Simulation summary

With r²SCAN+rVV10, we obtain for the band of the O-H stretch of hydrogen-bonded OH bonded to Si and Ta (one mode per cell) at the reacting site before the step Ta-O-H* + HfCl4 → Ta-O-HfCl3* + HCl (earlier: TaCl5 binds at O-H and loses Cl as HCl, then H2O replaces the grafted group's Cl with OH, releasing HCl (four times)) on α-cristobalite SiO2(101) with 4.9 single silanols per nm² (1.6 nm² cell) (remark: not checked against measurements) an infrared intensity (per cell, field normal to the surface) of 120 km/mol.